{"formula": "LN-type O₃TiZn", "case": "+3.6% [0001] uniaxial strain", "xc": "DD-r²SCANH", "calculated smallest direct gap [eV]": 4.982, "experiment": "unstrained O3TiZn (R-3): band gap 3.1 eV"}
{"formula": "Na8SF6", "sg": "R-3", "case": "on the lattice of Ag8SF6", "xc": "PBEsol", "calculated smallest direct gap [eV]": 2.929}
{"formula": "As₄BGaIn₂", "sg": "I4̄2m", "xc": "HSE06", "calculated smallest direct gap [eV]": 0.660}
{"formula": "CdHg₃Te₄", "sg": "R3m", "xc": "HSE06", "calculated smallest direct gap [eV]": 0.182}
{"formula": "C₄H₅F₂NO₂", "sg": "P2₁/c", "case": "under an applied pressure of 3 GPa", "xc": "HSE06+D3(BJ)", "calculated smallest direct gap [eV]": 7.230}
{"formula": "alpha-SnS", "sg": "Pnma", "case": "-1.6% biaxial strain in the (001) plane", "xc": "LC-ωPBE", "calculated smallest direct gap [eV]": 5.891, "experiment": "unstrained SnS (orthorhombic, Pnma): smallest direct gap 1.3 eV"}
{"formula": "HfS₄Se₆Sn₄", "sg": "P3m1", "xc": "HSE06+D3(BJ)", "calculated smallest direct gap [eV]": 1.664, "median energy of the optical transitions [eV]": 5.498}
{"formula": "CSe₂", "sg": "Pa3̄", "xc": "HSE06", "calculated smallest direct gap [eV]": 3.294, "hole mass (harmonic mean over directions) [m_e]": 1.128}
{"formula": "monoclinic benzene (C₆H₆)", "sg": "P2₁/c", "case": "under an applied pressure of 1.5 GPa", "xc": "HSE06+D3", "calculated smallest direct gap [eV]": 5.294}
{"formula": "CdMgSe₂", "sg": "Amm2", "xc": "HSE06", "calculated smallest direct gap [eV]": 2.353, "shear modulus (Hill average) [GPa]": 11.16, "Young's modulus (Hill average) [GPa]": 29.34, "Poisson's ratio (Hill average)": 0.315, "longitudinal speed of sound in a polycrystal [km/s]": 3.139, "transverse speed of sound in a polycrystal [km/s]": 1.631}
{"formula": "CGe₄SiSn₄", "sg": "P1", "case": "under an applied pressure of 4 GPa", "xc": "vdW-DF-cx", "calculated smallest direct gap [eV]": 0.154}
{"formula": "BrC₆I₂N₃O₆", "sg": "C2", "xc": "HSE06+D3(BJ)", "calculated smallest direct gap [eV]": 3.066, "hole mass (harmonic mean over directions) [m_e]": 1.687}